Within r2SCAN+rVV10, polar orthorhombic (Pca21) ZrO2 with Gd on 6.25% of the cation sites and compensating vacancies on 1.56% of the O sites ((111) film at 0% biaxial strain, one quasi-random Zr30Gd2O63 cell) is found to have a mean Bader charge of Gd of 2.22 e, a mean Bader charge of Zr of 2.69 e and a mean Bader charge of O of -1.35 e.

The etch step (*O)3Si(OH) + HCl(g) → (*O)2SiCl(OH) + *OH (HCl breaking the Si-O back bond) on a-SiO₂ with a free-OH surface coverage of 1.4 groups/nm² (reaction site: Si, initial bonds to O: 1.62, 1.64, 1.64 and 1.66 Å, bond broken: 1.66 Å, cell area: 1.45 nm²) was studied in HSE06-D3(BJ)//r2SCAN+rVV10 (remark: not checked against measurements; one patch of a glass that a learned potential made; one site of one small amorphous model; other bonds change too; the surface is metastable, as it has a lower form), where its reaction energy (from the separated reactants to the product) equals -1.55 eV.

Within RPBE at r2SCAN's lattice, Ge_Y-N_O in bixbyite yttrium oxide (defect charge +4, C1 point symmetry) is found to have a mean distance from N to 2 O neighbours (for the defect's N) of 1.475 Å.

An H atom (neighbours Ga at 1.64 Å (which has 3 O), Zn at 1.78 Å (3 O); nearest O at 2.77 and 2.78 Å) at an O vacancy holding two H (charge 0; as two H on metals; the missing O was bonded to 2 Ga and 1 Zn; nearest metals Ga at 1.8 Å, Zn at 2.0 Å, Zn at 2.5 Å, Zn at 2.6 Å and Zn at 3.5 Å) in a-GaZnO (Ga:Zn = 1:2) was studied in HSE06 on r2SCAN geometries (remark: such values missed their lab check, which had only other elements; a learned potential made the glass; includes a lasting rearrangement of the glass), where its quadrupole coupling C_Q of ²H equals 0.056 MHz and its field-gradient asymmetry η equals 0.65.

Within r2SCAN+rVV10, Hf₀.₅Zr₀.₅O₂ (polar orthorhombic Pca2₁) doped with Nd on 18.8% of the cation sublattice and charge-balanced by vacancies on 4.69% of O sites (unstressed, disorder represented by a single Hf₁₃Zr₁₃Nd₆O₆₁ quasirandom cell) (remark: the polar phase is strongly distorted) is found to have a mean Bader charge of Nd of 2.21 e, a mean Bader charge of Hf of 2.72 e, a mean Bader charge of Zr of 2.68 e and a mean Bader charge of O of -1.37 e.

gaseous O2 (10 Pa in 100 Pa of N2) was studied in unimolecular rate theory on r2SCAN-D4//PBE0-D3(BJ) (remark: the same calculation in ωB97M-V missed its lab check on main-group rates), where its log10 of an upper bound on the total one-step unimolecular decomposition rate in s⁻¹ (100 °C) equals -67.0, its log10 of an upper bound on the total one-step unimolecular decomposition rate in s⁻¹ (200 °C) equals -51.4, its log10 of an upper bound on the total one-step unimolecular decomposition rate in s⁻¹ (300 °C) equals -41.3 and its log10 of an upper bound on the total one-step unimolecular decomposition rate in s⁻¹ (400 °C) equals -34.1.

The reaction Si-O + H2O → Si-OH + H-O of one molecule with one Si-O bond in p-OSG (SiCOH) with 2 CH3 per 3 Si (cell composition Si₂₇C₁₈O₄₅H₅₄) (one site selected for low final-state energy, d(Si–O) = 1.63 Å, ∠Si–O–Si = 160°, attacked Si with 3 O and 1 C neighbors, leaving O with 2 Si) was studied in PBE0-D3(BJ) on r2SCAN+rVV10 geometries (remark: barely checked against measurements; the glass is a bond-switching model; probably about 0.2 eV too low, to judge by coupled cluster on molecules), where its transition-state energy (relative to the free gas and the empty glass) equals 1.47 eV and its activation barrier (from the molecule's lowest state beside the bond) equals 1.70 eV.

Within ωB97X-D3(BJ), the gas-phase oxidative addition Ir(EtCp) + CH3OH → IrH(CH3O)(EtCp) is found to have an activation entropy at 298 K and 1 bar (from separated reactants, singlet path) of -187.5 J/(mol K) and a zero-point contribution to the activation enthalpy (from separated reactants, singlet path) of -5.0 kJ/mol.